Calculated properties

AuAgBa2P2 (P-6m2, #187), (10-11) slab, top layer Ag, then P
functional: r2SCAN+rVV10
vacuum work function: 3.76 eV

Rb2Se3 (Cmc21, #36), (110) slab, top layer Rb, then Se and Se
functional: r2SCAN+rVV10
Rb surface-atom displacement along the outward normal, referenced to the slab center: -0.12 angstrom

Sn3La5 (I4/mcm, #140), (110) slab, top layer half a layer of La, then Sn and, on the other side, top layer half a layer of La, then La2Sn2
functional: r²SCAN
average surface formation energy: 0.97 J m-2
average of the principal surface stresses (mean of both faces, tension positive): 0.9 N/m

NiNbGe (Pnma, #62), (100) slab, top layer half a layer of Nb, then Ni
functional: r²SCAN
vacuum work function: 3.99 eV

β-Si3N4 (P63/m, #176), substitutional phosphorus on the silicon site paired with substitutional phosphorus on the silicon site
functional: HSE06
remark: shallow levels aren't counted
most positive stable net charge: 2 e

wurtzite BeO (P63mc, #186), missing beryllium atom paired with a missing beryllium atom
functional: PBE0
remark: v_Be–v_Be(-3) may not be converged; v_Be–v_Be(-4) may not be converged; v_Be–v_Be can rearrange into a lower defect
(3-/4-) CTL above the VBM: 4.62 eV

PtS (P42/m, #84), self-trapped electron polaron
functional: r²SCAN
remark: no self-trapped carrier was found
polaron stabilization energy: 0.00 eV

Al14Mg13 (Im-3m, #229), (211) slab, top layer Al, then Mg2Al2
functional: r²SCAN
vacuum work function: 3.78 eV

wurtzite MgTe, substitutional scandium on the magnesium site
functional: r2SCAN+rVV10 with HSE06 band edges
zero-phonon line (ZPL) for hole capture at q = 0: 2.45 eV
Franck-Condon shift dFC for capture of a hole by a center of charge 0: 0.30 eV
mean energy of the phonons coupled to hole capture by a centre of charge 0: 25 meV
lower limit of the Huang-Rhys parameter for hole capture at q = 0: 12.2
classical activation barrier to radiationless hole capture at a centre of charge 0: 3.87 eV
free-to-bound emission peak (radiative hole capture, initial q = 0): 2.15 eV

Au3K3Sb2 (R-3m, #166), missing gold atom
functional: HSE06
remark: further charges may be stable
(+/-) CTL above the VBM: 0.73 eV
(+/-) CTL below the CBM: 0.66 eV

Pt5Ca (P6/mmm, #191), (10-11) slab, top layer half a layer of Pt, then Pt and CaPt2
functional: r²SCAN
scalar surface stress ½ Tr f (positive if tensile): 1.6 N/m

InScS2 (R-3m, #166), substitutional nitrogen on the sulfur site
functional: HSE06
(0/-) CTL above the VBM: 0.00 eV
(0/-) CTL below the CBM: 0.83 eV